DFT results

Within r²SCAN+U, pyrochlore Ca2Ru2O7 is found to have a volume per atom of 12.1 Å³/atom.
A (001) slab of ScTiTa2C3N (P4/nmm, tetragonal) (slab: large) was studied in RPBE, where its RPBE adsorption energy of O equals 1.31 eV.
A (210) slab of trippkeite (copper(II) metaarsenite) was studied in r²SCAN+U, where its surface formation energy equals 0.21 J/m².
Within RPBE, AgBi2Te4 (R-3m, rhombohedral) (remark: on (0001)) is found to have a zero-charge potential calculated with the RPBE functional of 0.30 V and a double-layer capacitance (RPBE) of 14.0 μF/cm².
Within DFT (PBEsol), VSiAs (Pnma) is found to have a modulus of rigidity of 126 GPa and a modulus of elasticity of 299 GPa.
Ag2BeHfTe4 (P-42m) was studied in HSE06 hybrid DFT, where its volume per atom equals 31.5 Å³/atom.
Within r2SCAN meta-GGA, Zr3Zn3N (Fd-3m, cubic) is found to have a bulk modulus K of 139 GPa.
A (101) slab of MgRhSi (Pnma, orthorhombic) was studied in RPBE, where its RPBE adsorption energy of H equals -0.40 eV.
Within HSE06 hybrid DFT, BT4 (Pmmn, orthorhombic) is found to have a calculated E_g of 4.44 eV. Experimentally, BaTi4O9 (Pmmn) has a band gap of 3.7 eV.
Within r2SCAN meta-GGA, WNi5Cu3 (Pmm2) is found to have a ΔE_f of 0.01 eV/atom.
Within r²SCAN+rVV10, Ba12Ga3AlTe2O24 (Pm) is found to have a volume per atom of 15.4 Å³/atom.
KNaGa2Te4 (C2/c) was studied in r²SCAN+rVV10, where its modulus of rigidity equals 9 GPa and its modulus of elasticity equals 23 GPa.
Within r2SCAN meta-GGA, K3VO3(O2) (Cm, monoclinic) is found to have a density of 2.72 g/cm3, an E_hull (compound itself excluded from the hull) of 77 meV per atom and a cohesive energy (E_coh) of 4.42 eV/atom.
Within B3LYP, TlAu18Al17S36 (P-3m1, trigonal) is found to have a ΔE_f of -0.88 eV/atom.
Within the study of adsorption in the RPA (on RPBE's orbitals and structures), a (001) slab of Mg5Rh2Pd (Immm, orthorhombic) (sites: 2) is found to have an energy of on-top CO relative to the most favourable alternative site in the random-phase approximation of 0.09 eV.
Pb4PtIr3O14 (R-3m, rhombohedral) was studied in DFT (PBEsol), where its density equals 11.17 g/cm3, its E_hull (compound itself excluded from the hull) equals -6 meV per atom and its density of states at the Fermi level equals 0.31 per eV per atom.
A (102) slab of copper selenophosphate (I-42m, tetragonal) was studied in r2SCAN meta-GGA, where its surface formation energy equals 0.34 J/m².
Li5Ta6Se12 (P-31m, trigonal) was studied in r2SCAN meta-GGA, where its bulk modulus K equals 68 GPa.
Within r2SCAN meta-GGA, ZrSi (Cmmm) is found to have a magnetization M of 0.00 Bohr magnetons per atom.
CaMgBiI (P-3m1) was studied in HSE06 hybrid DFT, where its calculated minimum direct band gap equals 2.14 eV and its calculated energy gap including spin-orbit interaction equals 1.29 eV.
Within HSE06 hybrid DFT, V2TeO7 (P212121, orthorhombic) is found to have a calculated minimum direct band gap of 3.92 eV and a calculated energy gap including spin-orbit interaction of 3.86 eV.
A (131) slab of MgPd4 (Cmmm, orthorhombic) was studied in r2SCAN meta-GGA, where its surface formation energy equals 1.53 J/m².
Within r2SCAN meta-GGA, GaF2 (Pnma) is found to have a volume per atom of 14.7 Å³/atom.
Within r2SCAN meta-GGA, Ti5Ta3Al2B8C2 (P63/mmc, hexagonal) is found to have a volume per atom of 10.7 Å³/atom.